CaThI6 (C2/m), sheet, 3 layers; r2SCAN; ionization potential: 6.70 eV
copper zinc tin sulphide (I-42m), hafnium dopant on a tin site, 1 in 4; HSE06; substitution energy: -2.90 eV